When arsenic on the tellurium site (AsTe) (site 2 of 3) in triclinic Pb6SeTe5 (No. 2) (1 in every 10 substituted) is calculated with DFT (PBE), the substitution energy E_sub is 1.25 eV.
When TiGe2SiO8 (Pmmn) is calculated with rigid-ion Morse (force field), the volume per atom is 9.4 Å³ per atom.
When orthorhombic TiMoCo (No. 46) is calculated with DFT (r2SCAN) (remark: doubtful: it includes the strain energy of another functional's geometry), the formation enthalpy is -0.08 eV/atom.
When hexagonal CuInO2 (No. 194) is calculated with DFT (LDA), the calculated largest spacing between adjacent energy levels near the Fermi level is 0.558 eV and the calculated HOMO-LUMO energy gap ΔEHL is 0.558 eV.
We ran DFT (PBE) on cubic HfCoSi(110) surface (No. 216) (8.2 Å thick film) and found that its average nearest-neighbor distance ⟨dNN⟩ is 2.378 Å, its slab thickness between the outermost nuclei is 6.183 Å and its smallest interatomic separation is 2.340 Å.
When orthorhombic In2Ga3P2As3(010) surface (No. 44) (4.1 Å thick film) is calculated with DFT (LDA), the electron affinity (EA) is 3.99 eV.
We ran DFT (LDA) on trigonal MnFeTe2(10-10) surface (No. 164) (10.6 Å thick film) and found that its net magnetic moment μ is 1.16 μB/atom.
When the (110) surface of Pt2Mo-type VNi2 (Immm) (10.2 Å film) is calculated with DFT (PBEsol), the density of states within about 0.2 eV of the Fermi energy is 0.921 states/eV per atom.
When the (11-20) surface of Si2GeSn (P3m1) (4.1 Å film, hydrogen-capped) is calculated with DFT (PBEsol), the calculated band gap is 2.44 eV.
When the (100) surface of KNi2Se2 (I4/mmm) (7.7 Å film) is calculated with DFT (PBEsol), the E_surf is 0.42 J m⁻².
We ran hybrid DFT (HSE06) on Ta2NbN3 (R32) and found that its calculated HOMO-LUMO energy gap ΔEHL is 0.000 eV.
When monoclinic In3GaAs2Sb2(010) surface (No. 8) (4.4 Å thick film) is calculated with DFT (PBEsol), the calculated band gap is 1.23 eV.